DFT results

compound	space group	system	functional	result
ZnBe3Te4	I-42m	interstitial H	the study of a defect (r2SCAN+rVV10, against HSE06's band edges)	defect's formation energy in mid-gap, under the growth that favours it 1.73 eV
AsON	I212121	-	r2SCAN+rVV10	volume 14.4 Å³/atom
Ga7In7CuAg13O28	P3	-	r2SCANh	formation energy -1.29 eV/atom
HfMn2O7	Pa-3	-	r²SCAN	largest atomic moment 1.31 μB; magnetisation 0.00 T; lead of parallel spins over the best other order -79 meV per magnetic atom